First-principles data

DFT (r2SCAN) run on tetragonal IrIn2Sn2 in P4/nbm, superlattice with a 2 + 2 repeat finished: density of states within about 0.4 eV of the Fermi level = 0.426 states/eV per atom
DFT (r2SCAN) run on AgInSeTe in R3m finished: lattice constant a = 4.483 Å, lattice constant c = 21.59 Å, density = 5.691 g/cm³, mean distance to the nearest neighbour = 2.718 Å, mean distance from Se to its 4 nearest neighbours = 2.760 Å
PET-OMat-S (machine-learned potential) run on La2Pd4Sb2AsP in P21/m, 2 + 2 superlattice finished: energy of formation = -0.95 eV per atom
DFT (r2SCAN) run on monoclinic PdCuTe4 in P2/m finished: lattice constant a = 5.302 Å, lattice constant b = 3.999 Å, lattice constant c = 7.147 Å, density = 7.456 g/cm³, mean distance to the nearest neighbour = 2.667 Å, β of the conventional cell = 90.58 °
DFT (r2SCAN) run on MoIrCo2 in Amm2 finished: volume = 12.7 Å³ per atom
MACE-MPA-0 (machine-learned potential) run on tetragonal In2SbAs in P4/mmm, superlattice with a 3 + 3 repeat finished: bulk modulus = 52 GPa
r2SCAN-L run on trigonal Zr6SnPb in P-3m1, superlattice with a 2 + 2 repeat finished: density of states within about 0.4 eV of the Fermi level = 0.980 states/eV per atom
DFT (r2SCAN) run on cubic Ti6AgAu in Pm-3, superlattice with a 1 + 1 repeat finished: calculated band gap = 0.00 eV
hybrid DFT (HSE06) run on orthorhombic SrCo2Ga2 in Fddd finished: volume = 18.1 Å³ per atom
DFT (r2SCAN) run on tetragonal Ru2Co2Cu2AlGa in P4mm, superlattice with a 1 + 1 repeat finished: density of states within about 0.4 eV of the Fermi level = 0.786 states/eV per atom, spin polarisation near the Fermi level = -58.56 %, largest spin moment on one atom = 1.442 μB
MS-B86bl run on tetragonal TaNbWAl in P4/mmm, superlattice with a 2 + 2 repeat (remark: doubtful: it includes the strain energy of another functional's geometry) finished: energy of formation = -0.11 eV per atom
DFT (PBEsol) run on monoclinic Nb2ZrTiSi4 in Pm finished: energy of formation = -0.78 eV per atom